Computed values

Al3AuNi4 (P4/mmm), Zn_{Al} center (site 1 of 3), 1 in 12
functional: r2SCAN
density of states N(E) averaged over approximately E_F ± 0.4 eV: 0.457 states/eV per atom

Ag3BaTe3 (R-3), I_{Te} center, 1 in 12
functional: r2SCAN+SOC
remark: doubtful: it includes the strain energy of another functional's geometry
energy of substitution: -1.15 eV

Lu2CAt2 (P-3m1)
functional: OFR2
remark: doubtful: it includes the strain energy of another functional's geometry
heat of formation: -1.06 eV atom⁻¹

Ge2Bi2Te5 (R3m), Sb_{Ge} center (site 2 of 2), 1 in 8
functional: r2SCAN+rVV10
energy of substitution: 0.43 eV

NbSe2ICl (P-1), neutral V_{Cl} center, 30-atom cell
functional: rVV10
net μ_spin per cell: 1 μB
maximum atom-resolved spin moment: 0.541 μB

(110) MoTi3N2 surface (C2/m), 11.3 Å film
functional: PET-OMat-S (machine-learned potential)
specific surface energy: 2.14 J m-2

AlGaSSe2 (Cc)
functional: r2SCAN
heat of formation: -0.91 eV atom⁻¹

Al2Ga5PAs6 (I-4m2), neutral P_{i} center, 28-atom cell
functional: HSE06
remark: doubtful
net μ_spin per cell: 0.000 μB
maximum atom-resolved spin moment: 0.000 μB

Ga4AlNP4 (Cm)
functional: PET-MAD-S 1.6 (machine-learned potential)
incompressibility: 91 GPa

Ga2Ru3La5 (I2_13), Zn_{Ga} center, 1 in 8
functional: r2SCAN
a-axis lattice constant: 9.899 angstrom
mean distance between the dopant and its 3 nearest neighbours: 2.707 angstrom
change in cell volume per atom: -0.089 %

Sn2PbSrO6 (Imm2), neutral V_{Sn} center, 30-atom cell, from the pure elements
functional: LDA
remark: doubtful: it includes the strain energy of another functional's geometry
defect formation enthalpy ΔH_f: 6.89 eV

RuZr2Ge2 (P4/mbm), neutral Zr_{Ru} center, 30-atom cell
functional: r2SCAN
density of states N(E) averaged over approximately E_F ± 0.4 eV: 0.488 states/eV per atom